Calculated properties

According to RPBE//rev-vdW-DF2, the reaction cyclo[CH(Si)CHCHCHCH]* → (Cp)* + Si* on Si-terminated C54-TiSi2(111) (remark: the surface itself rearranges) has an activation energy (Ea) relative to the adsorbed reactant state of 0.03 eV.
According to rev-vdW-DF2, Mo(NH2)F3* → MoF3* + NH2* on the Mo/N-terminated β-Mo2N(001) surface (remark: this method missed its lab check) has an activation energy (Ea) relative to the adsorbed reactant state of 1.19 eV.
According to rev-vdW-DF2, the reaction HCN* → CN* + H* on Al/Ni-terminated NiAl(110) precovered with 7.5 Al(CH3) per nm² (0.94 nm² cell) (remark: this method missed its lab check on clean surfaces' barriers; an adsorbed state may be short-lived; the barrier may be too high, as the path starts above the reactants' lowest state; the saddle has no imaginary mode on a rigid slab; the layer rearranges into a higher form than its reference, and a lower one may exist) has an activation energy (Ea) relative to the adsorbed reactant state of 1.98 eV.
According to rev-vdW-DF2, the reaction Mo((CH3)3CN)2(N(CH3)2)2* → Mo((CH3)3CN)(N(CH3)2)2* + (CH3)3CN* on Si-terminated hexagonal MoSi2(10-11) (remark: this method missed its lab check; the saddle has no imaginary mode on a rigid slab) has an activation energy (Ea) relative to the adsorbed reactant state of 0.64 eV and a transition-state energy referenced to the vapour-phase reactant of -1.70 eV.
According to r2SCAN+rVV10//rev-vdW-DF2, the reaction Ru(C6H6)(chd)* → Ru(C6H6)* + chd* on Ru(0001) precovered with 5.0 O per nm² (1.59 nm² cell, chd: 1,3-cyclohexadiene) (remark: the same calculation in rev-vdW-DF2 missed its lab check on clean surfaces' barriers; the path may rise further; only an estimate, as no saddle converged) has an activation energy (Ea) relative to the adsorbed reactant state of 1.23 eV.
At the r2SCAN+rVV10//rev-vdW-DF2 level, the surface reaction CHCHO_ads → C2H2_ads + O_ads on single-crystal Rh(211) (remark: the same calculation in rev-vdW-DF2 missed its lab check; the slab's lower magnetic state isn't used) shows an activation energy (Ea) relative to the adsorbed reactant state of 0.58 eV.
According to optB88-vdW//rev-vdW-DF2, the reaction Pt(CH2)(CH3)* → Pt(CH3)* + CH2* on Pt(111) (remark: the same calculation in rev-vdW-DF2 missed its lab check) has an activation energy (Ea) relative to the adsorbed reactant state of 0.77 eV.
At the optB88-vdW//rev-vdW-DF2 level, the surface reaction WO2Br_ads → WO2_ads + Br_ads on single-crystal W(110) (remark: the same calculation in rev-vdW-DF2 missed its lab check; an earlier saddle may be higher) shows an activation energy (Ea) relative to the adsorbed reactant state of 0.34 eV.
According to RPBE//rev-vdW-DF2, CH3N(CH2)CHCHN(CH2)CH3(ads) → CH3N(CH2)CHCHN(CH2)CH2(ads) + H(ads) on Ni-terminated δ-Ni2Si(100) (axes b < a < c) has an activation energy (Ea) relative to the adsorbed reactant state of 1.22 eV.
According to r2SCAN+rVV10//rev-vdW-DF2, splitting of chemisorbed SiHBr into adsorbed SiBr and a hydrogen adatom on Si-terminated TaSi2(10-12) (remark: the same calculation in rev-vdW-DF2 missed its lab check; the surface itself rearranges) has an activation energy (Ea) relative to the adsorbed reactant state of 0.08 eV.
According to rev-vdW-DF2, the decomposition of CH3CH* into CH2CH* and H* over Ni/Si-terminated NiSi(010) (lattice constants ordered b < a < c) (remark: this method missed its lab check; the barrier may be too low, as DFT didn't follow the whole path) has an activation energy (Ea) relative to the adsorbed reactant state of 1.09 eV.
According to r2SCAN+rVV10//rev-vdW-DF2, the surface reaction CHC(O)CC(C)O_ads → CC(O)CC(C)O_ads + H_ads on single-crystal Mo(321) (remark: the same calculation in rev-vdW-DF2 missed its lab check) has an activation energy (Ea) relative to the adsorbed reactant state of 0.92 eV.